DFT results

## amorphous SiO2 with a surface OH density of 4.1 nm⁻², C atom (in a molecule with no bond to the surface; bonded to 2 H, C and S) of intact adsorbed EtSH, surface coverage 0.69 nm⁻²
r2SCAN ΔSCF on r2SCAN+rVV10 geometries results
remark: not checked against measurements; one small patch, and a learned potential made the glass; the surface is metastable, as it has a lower form
core-level C 1s binding-energy shift (relative to C bonded to 2 H, C and S in gaseous EtSH): -0.47 eV
initial-state part of the C 1s shift (relative to C bonded to 2 H, C and S in gaseous EtSH): 0.37 eV
final-state (screening) part of the C 1s shift (relative to C bonded to 2 H, C and S in gaseous EtSH): -0.84 eV

## (0001) face of ruthenium with 25% of its hcp hollows filled by oxygen in a 2×2 superstructure, C atom (bonded to 3 H and C; one of 2 alike) of intact adsorbed iPrOH, surface coverage 0.99 nm⁻²
PBEsol ΔSCF on r2SCAN+rVV10 geometries results
remark: not checked against measurements; the hole is probably overscreened in this small cell
core-level C 1s binding-energy shift (relative to C bonded to 3 H and C in gaseous iPrOH, after adding the adsorbate-free surface's work function): -0.22 eV

## Mo(110)-(2×1)-O (θ = 1/2, 3-fold hollow sites), C atom (bonded to O and Ru, and to 3 Mo of the surface) of intact adsorbed tricarbonyl(1,3-cyclohexadiene)ruthenium, surface coverage 0.89 nm⁻²
r2SCAN ΔSCF on r2SCAN+rVV10 geometries results
remark: not checked against measurements; at best metastable, as a reacted form is lower
core-level C 1s binding-energy shift (relative to C bonded to O and Ru in gaseous Ru(chd)(CO)3, after adding the adsorbate-free surface's work function): -3.19 eV
initial-state part of the C 1s shift (relative to C bonded to O and Ru in gaseous Ru(chd)(CO)3, after adding the adsorbate-free surface's work function): 0.40 eV
final-state (screening) part of the C 1s shift (relative to C bonded to O and Ru in gaseous Ru(chd)(CO)3, after adding the adsorbate-free surface's work function): -3.59 eV

## clean RuAl(110), C atom (in C4H9S; bonded to 2 H and 2 C; one of 2 alike) of reacted BuSH (split into C4H9S (on Ru) and H (on Ru)), surface coverage 1.00 nm⁻²
r2SCAN ΔSCF on r2SCAN+rVV10 geometries results
remark: not checked against measurements; other products may be lower
core-level C 1s binding-energy shift (relative to C bonded to 2 H and 2 C in gaseous BuSH, 1.52 and 1.53 Å from its heavy neighbours, after adding the adsorbate-free surface's work function): -1.20 eV
initial-state part of the C 1s shift (relative to C bonded to 2 H and 2 C in gaseous BuSH, 1.52 and 1.53 Å from its heavy neighbours, after adding the adsorbate-free surface's work function): 0.85 eV
final-state (screening) part of the C 1s shift (relative to C bonded to 2 H and 2 C in gaseous BuSH, 1.52 and 1.53 Å from its heavy neighbours, after adding the adsorbate-free surface's work function): -2.05 eV

## bare Si(100) in the p(2×2) buckled-dimer reconstruction, C atom (bonded to 3 H and Al) of intact adsorbed AlHMe2, surface coverage 0.85 nm⁻²
r2SCAN ΔSCF on r2SCAN+rVV10 geometries results
remark: not checked against measurements; at best metastable, as a reacted form is lower
core-level C 1s binding-energy shift (relative to C bonded to 3 H and Al in gaseous AlHMe2): -0.56 eV
initial-state part of the C 1s shift (relative to C bonded to 3 H and Al in gaseous AlHMe2): 1.55 eV
final-state (screening) part of the C 1s shift (relative to C bonded to 3 H and Al in gaseous AlHMe2): -2.11 eV

## hydroxyl-terminated monoclinic HfO2 (-111) (terminal OH: 2.3 nm⁻², bridging OH: 2.3 nm⁻², H2O: 2.3 nm⁻²), C atom (in CHO2; bonded to H and 2 O) of reacted HCOOH (split into CHO2 (on Hf) and H (on O)), surface coverage 0.76 nm⁻²
PBEsol ΔSCF on r2SCAN+rVV10 geometries results
remark: not checked against measurements; other products may be lower; less sure, as electrons probably drifted into a level that the hole pulls down
C 1s XPS chemical shift with respect to C bound to H and 2 O in gas-phase HCOOH: -2.25 eV

## amorphous Al2O3 with 7.2 OH per nm², C atom (bonded to 3 H and S) of intact adsorbed MeSH, coverage 0.90 per nm²
PBEsol ΔSCF on r2SCAN+rVV10 geometries results
remark: not checked against measurements; one small patch, and a learned potential made the glass; the surface is metastable, as it has a lower form
core-level C 1s binding-energy shift (relative to C bonded to 3 H and S in gaseous MeSH): -0.61 eV

## Ir(111) with one fcc-bound O atom per four top-layer Ir atoms (2×2 periodicity), C atom (bonded to O and Ir of the surface) of reacted CF (split into CO (with O from the slab, on Ir) and F (on Ir)), surface coverage 0.98 nm⁻²
PBEsol ΔSCF on r2SCAN+rVV10 geometries results
remark: not checked against measurements; other products may be lower
E_B(C 1s) + Φ(adsorbate-free surface) − E_B(C 1s of C bonded to 4 H in gas-phase CH4): 0.93 eV